{"formula": "Y6PtIn2", "sg": "P-62m, no. 189", "case": "neutral native Pt interstitial (Pt(i)), 27-atom cell", "xc": "HISS", "density of states within about 0.4 eV of the Fermi energy [states/eV per atom]": 0.746}